According to SevenNet-0 (machine-learned potential), intermetallic IrPtAl2 (space group P4/mmm) ((001) plane strained biaxially by +3%) (remark: without LO-TO splitting) has a highest phonon wavenumber at q = 0 (without LO–TO splitting) of 383 cm-1.
According to DFT (PBEsol), AsGa4P2Sb (space group P-42m) (remark: without LO-TO splitting) has a highest phonon wavenumber at q = 0 (without LO–TO splitting) of 331 cm-1.